SrNa2O2 in P-3m1, (11-20) facet, 9.4 Å film; PBEsol; E_vac − E_CBM 1.7 eV
Sn2Al2La3 in Immm, (100) facet, 4.4 Å film; r2SCAN; mean NN distance 2.916 Å; geometric slab thickness excluding atomic radii 2.935 Å; minimum nearest-neighbour distance 2.591 Å